With r2SCAN, we obtain for a Zn atom (bonded to 4 O; 2.73 Å from the defect) at an O vacancy holding one H (charge +1; as H on metal; the missing O was bonded to 2 In and 2 Zn; nearest metals In at 2.1 Å, Zn at 2.2 Å, In at 2.5 Å, Zn at 2.7 Å and Zn at 2.7 Å) in amorphous InZnO_x (In/Zn = 1/3) (remark: not checked against measurements; a learned potential made the glass; without the cell's charged background, about 0.2 eV higher per unit of positive charge; with the core hole its sign may differ) an initial-state Zn 1s binding-energy shift (relative to its element's mean in the defect-free film) of -0.11 eV and an initial-state Zn 1s binding-energy shift (relative to the same atom without the defect) of 0.15 eV.
With r2SCAN ΔSCF on r2SCAN+rVV10 geometries, we obtain for a Mo atom (bonded to 6 F) of intact adsorbed MoF6 on bare W(110) (coverage 0.88 per nm²) (remark: not checked against measurements; partly dissociated, with a bond stretched by over 18%; at best metastable, as a reacted form is lower; about the mean of a spin-split line; less sure for a transition metal in a compound) a core-level Mo 3d5/2 binding-energy shift (relative to Mo bonded to 6 F in gaseous MoF6, after adding the adsorbate-free surface's work function) of -9.12 eV, an initial-state part of the Mo 3d5/2 shift (relative to Mo bonded to 6 F in gaseous MoF6, after adding the adsorbate-free surface's work function) of -4.53 eV and a final-state (screening) part of the Mo 3d5/2 shift (relative to Mo bonded to 6 F in gaseous MoF6, after adding the adsorbate-free surface's work function) of -4.59 eV.
With ωB97X-D3(BJ), we obtain for gaseous ZnH(NMe2)⁻ (doublet, anion of: (dimethylamido)hydridozinc) (remark: the ion is at best metastable) a zero-point energy of 2.309 eV.
With transition-state theory on optB88-vdW//r2SCAN+rVV10, we obtain for the reaction O-H* + Hf(NMe2)4 → O-Hf(NMe2)3* + HNMe2 (Hf(NMe2)4 = tetrakis(dimethylamido)hafnium) at a full inhibitor layer of aniline (bound by aniline + OH* → C6H6N* + H2O; 2.7 per nm²), less one molecule per cell, on OH-terminated a-MoO3 (4.1 OH/nm²) as a model for molybdenum native oxide (1.46 nm² cell, gas at 10 Pa) (remark: not checked against measurements; one patch of a glass that a learned potential made; with estimated vibrations) a Arrhenius activation energy of desorption of the gaseous product (250 °C) of 0.80 eV and a log10 of the rate constant of desorption of the gaseous product in s⁻¹ (250 °C) of 11.0.
Calculations on an F atom (bonded to Ti of the surface; one of 2 alike) of reacted XeF2 (split into Xe (on Ti) and 2 × F (on Ti)) on bare (001) surface of C54-TiSi2 (coverage 0.64 per nm²) with RPBE ΔSCF on r2SCAN+rVV10 geometries (remark: its lab check passed, but had no case like this; the thin slab distorts; the surface is metastable, as it has a lower form; other products may be lower) yield a core-level F 1s binding energy (from the Fermi level, calibrated to one measured line) of 683.74 eV.
With r2SCAN, we obtain for a Zn atom (bonded to 4 O; 2.52 Å from the defect) at interstitial H (charge +1; as a hydroxyl; nearest metals Zn at 2.5 Å, In at 2.5 Å, Zn at 2.8 Å, In at 2.8 Å and Zn at 2.8 Å) in amorphous 1:3:6 indium-gallium-zinc oxide (remark: such values missed their lab check; a learned potential made the glass; the sign means little, as η is near 1) a quadrupole coupling C_Q of ⁶⁷Zn of 27.5 MHz and a field-gradient asymmetry η of 0.94.
With ωB97M-V//ωB97X-D3(BJ), we obtain for the gas-phase unimolecular decomposition of the MoO(OH) cation to the MoO cation and neutral OH (remark: not checked against measurements; a ground state's spin is unsure) a dissociation energy at 0 K of 4.63 eV.
Calculations on the reaction Hf(NMe2)4 → C8H23HfN4* + H* (by C-H scission; Hf(NMe2)4 = tetrakis(dimethylamido)hafnium) at a full inhibitor layer of trimethoxy(propyl)silane (bound by Si(nPr)(OMe)3 → SiC6H15O3* + ½ H2; 1.9 per nm²) on clean Ru(0001) (1.57 nm² cell, gas at 10 Pa) with transition-state theory on optB88-vdW//r2SCAN+rVV10 (remark: not checked against measurements; assumes that the H is carried off; with estimated vibrations) yield a log10 of the net rate per site in s⁻¹, ignoring competing reactions (150 °C) of -11.7, a log10 of the net rate per site in s⁻¹, ignoring competing reactions (250 °C) of -10.7 and a log10 of the net rate per site in s⁻¹, ignoring competing reactions (350 °C) of -10.1.
With HSE06 on r2SCAN geometries, we obtain for an O atom (bonded to 3 Ga at 1.86 to 1.94 Å) (the higher in coupling of 2 such) in amorphous-phase Ga2O3 (defect-free, quenched sample 4) (remark: such values missed their lab check; a learned potential made the glass) a quadrupole coupling C_Q of ¹⁷O of 6.76 MHz.
With r2SCAN, we obtain for N migration by the interstitial mechanism in rutile GeO2 (P42/mnm) (path: the lowest for long-range travel, charge -1) (remark: a rival form or path lies close; not checked against measurements) a migration barrier at a hydrostatic volume change of -1.5% of 1.991 eV, a migration barrier at a hydrostatic volume change of +1.5% of 2.128 eV, a migration barrier at -2% biaxial strain in the (001) plane of 1.629 eV, a migration barrier at +2% biaxial strain in the (001) plane of 2.416 eV, a migration barrier at -1% strain under uniaxial stress along [100] in the most favourable orientation of 2.040 eV and a migration barrier at +1% strain under uniaxial stress along [100] in the most favourable orientation of 2.143 eV.
Calculations on the reaction Ru(PhEt)(Et-chd) → Ru(PhEt)* + Et-chd* (Ru(PhEt)(Et-chd) = (1-ethyl-1,4-cyclohexadiene)(ethylbenzene)ruthenium) at a full inhibitor layer of acetic acid (bound by AcOH → C2H3O2* + ½ H2; 5.6 per nm²), less one molecule per cell, on bare (100) face of TiN (1.78 nm² cell, gas at 10 Pa) with transition-state theory on r2SCAN+rVV10 (remark: not checked against measurements; a spectator ligand has slipped on or left its metal; from a constrained structure, not a true saddle; with estimated vibrations) yield a Arrhenius activation energy of the reaction from the adsorbed state (250 °C) of 3.16 eV, a log10 of the prefactor of the reaction from the adsorbed state in s⁻¹ (250 °C) of 13.9, a log10 of the rate constant of the reaction from the adsorbed state in s⁻¹ (250 °C) of -16.5, a log10 of the reverse rate constant in s⁻¹ (250 °C) of -17.1 and a log10 of the reaction probability per collision (250 °C) of -25.6.
Calculations on the gas-phase dissociative electron attachment e⁻ + Ru(allyl)2(CO) → Ru(allyl)(CO)⁻ + allyl with r2SCAN-D4//ωB97X-D3(BJ) (remark: not checked against measurements; a ground state's spin is unsure) yield a thermochemical threshold energy at 0 K of 1.75 eV.